First-principles data

formula  symmetry  case  functional  remark  principal component of A(¹⁷O) with the smallest absolute value [MHz]  ¹⁷O HFC principal value Aii (second largest in magnitude) [MHz]  largest-magnitude principal value of the ¹⁷O hyperfine tensor [MHz]  A_iso^core(¹⁷O) [MHz]
alpha-quartz silica  No. 154  pair made of a gallium dopant on a silicon site and a nitrogen dopant on an oxygen site, charge 0, spin 1, about C1 symmetry, nucleus: O with 2 Si at 1.59 to 1.62 Å, 2.63 Å from the atom with the most spin  HSE06  -  -5.08  -6.07  -13.4  2.21
β-Ga2O3  C2/m  Mg on Ga's site next to a vacancy of O, charge 0, spin 1/2, on the O site with 3 Ga at a mean 1.91 Å and the Ga site with 6 O at a mean 2.00 Å, about C1 symmetry, nucleus: O with 3 Ga at 1.88 to 2.04 Å and 1 Mg at 2.11 Å, 4.26 Å from the atom with the most spin  HSE06  this charge is never the stable one  -13.7  -13.8  -18.5  0.88
monoclinic hafnium oxide  No. 14  cobalt dopant on a hafnium site, charge -2, spin 3/2, about C1 symmetry, nucleus: O with 2 Hf at 1.97 to 2.06 Å and 1 Co at 2.06 Å, 2.06 Å from the atom with the most spin  HSE06  -  -9.88  -11.2  -17.7  1.58
HZO  No. 7  pair made of a hafnium vacancy defect and an oxygen vacancy defect, polar orthorhombic phase, Hf and Zr in alternate (001) planes, charge -3, spin 1/2, on the O site with 2 Hf and 1 Zr at a mean 2.11 Å, about C1 symmetry, nucleus: O with 2 Hf at 2.05 to 2.25 Å and 2 Zr at 2.15 to 2.27 Å, 5.44 Å from the atom with the most spin  HSE06  -  -10.4  -10.5  -14.9  0.93
corundum (alumina)  -  pair made of a carbon dopant on an aluminum site and the hydrogen interstitial, charge +1, spin 1/2, about C1 symmetry, nucleus: O with 1 C at 1.38 Å and 3 Al at 1.97 to 2.17 Å, 1.38 Å from the atom with the most spin  HSE06  this charge is never the stable one  0.22  -2.35  -44.1  8.89
InGaZnO4  P2/m  Mg on Zn's site next to interstitial O, Ga and Zn ordered in rows, charge +1, spin 1/2, about Cs symmetry, nucleus: O with 1 O at 1.33 Å, 1 Mg at 2.12 Å and 1 In at 2.23 Å, part of the defect and with the most spin, mean of 2 alike  HSE06  -  41.0  44.6  -208  68.8
zinc oxide  -  pair made of a copper dopant on a zinc site and an oxygen vacancy defect, charge +2, spin 1/2, about Cs symmetry, nucleus: O with 1 Cu at 1.85 Å and 3 Zn at 1.97 to 2.02 Å, 1.85 Å from the atom with the most spin, mean of 2 alike  HSE06  -  -1.43  -1.74  -39.3  9.97
sinoite (disilicon dinitride oxide)  -  carbon dopant on a nitrogen site, charge 0, spin 1/2, about C1 symmetry, nucleus: O with 2 Si at 1.62 Å, 2.76 Å from the atom with the most spin  HSE06  -  -15.8  -15.9  -25.3  2.09
hafnium silicate  No. 141  pair made of the hydrogen interstitial and the hydrogen interstitial, charge -1, spin 1/2, about C2 symmetry, nucleus: O with 1 Si at 1.63 Å and 2 Hf at 2.16 to 2.22 Å, 2.4 Å from the atom with the most spin, mean of 2 alike  HSE06  this charge is never the stable one  -18.9  -19.0  -30.1  2.49
beta-silicon nitride  No. 176  pair made of an oxygen dopant on a nitrogen site and a nitrogen vacancy defect, charge -1, spin 1/2, on the N site with 3 Si at a mean 1.73 Å and the N site with 3 Si at a mean 1.74 Å, about Cs symmetry, nucleus: O with 2 Si at 1.64 to 1.65 Å, part of the defect, 2.77 Å from the atom with the most spin  HSE06  -  -21.1  -21.2  -27.3  1.15
monoclinic zirconia  No. 14  arsenic dopant on a zirconium site, charge 0, spin 1/2, about C1 symmetry, nucleus: O with 3 Zr at 2.10 to 2.18 Å, 2.62 Å from the atom with the most spin  HSE06  this charge is never the stable one  -29.2  -29.3  -67.3  10.3